{"compound": "α-cristobalite SiO2(101) surface with a single-silanol density of 4.9 nm⁻²", "system": "reaction O-Mn(C5H5)* + N2H4 → O-Mn(NHNH2)* + CpH (co-reactant's ligand exchange; following O-H* + MnCp2 → O-Mn(C5H5)* + CpH; the grafted Mn is bonded to one O and one OH of the surface), lateral cell area of 1.63 nm²", "method": "rev-vdW-DF2//r2SCAN+rVV10", "remark": "not checked against measurements; the reference surface isn't in its lowest form", "E_ads before reaction (negative = bound) [eV]": -0.94, "ΔE_rxn from the separated reactants to the separated products, at the most favourable site found [eV]": 0.78}